First-principles data

r²SCAN run on Ru2WGa [Fm-3m] finished: CIELAB lightness L* = 79, colour parameter a* = 0.00, colour coordinate b* = -4, chroma in the CIE L*a*b* colour space = 4
r²SCAN run on Ba3Ag3Zn8 [Immm] finished: σ_abs/V for a small spherical nanoparticle in water at λ = 400–700 nm = 21 μm²/μm³, σ_abs/V for a small spherical nanoparticle in water at λ = 700–1350 nm = 6.3 μm²/μm³
r²SCAN run on Sc6BiAs2P3 [C2/m] finished: occupation n_3d per Sc atom = 1.8, occupation n_6s per Bi atom = 1.6, barycentre of the filled part of the Bi 6s band referenced to the Fermi energy = -10.92 eV, occupation n_6p per Bi atom = 3.8, barycentre of the filled part of the Bi 6p band referenced to the Fermi energy = -2.28 eV, occupation n_4s per As atom = 1.6
r2SCAN+rVV10 run on La2PSe [R-3m] finished: K_0 = 77 GPa
r²SCAN run on Ba2YSnO6 [Fm-3m] finished: O NQR frequency ν_NQR (highest line) = 0.232 MHz
r2SCAN+rVV10 run on BaFeSi [Cmcm] finished: ΔE_f = -0.24 eV/atom
r²SCAN run on Mg7Cu [P-6m2] finished: occupation n_3d per Cu atom = 9.9, barycentre of the filled part of the Cu 3d band referenced to the Fermi energy = -2.84 eV
r²SCAN run on Hf6Rh5Pd [Immm] finished: ΔE_f = -0.83 eV/atom